According to HSE06, TaW$_2$Ti (space group Imm2, no. 44) has a near-Fermi-level density of states (DOS, window half-width ≈ 0.2 eV) of 0.699 states/eV per atom and a mean magnitude of the group velocity on the Fermi surface of 4.995 10⁵ m/s.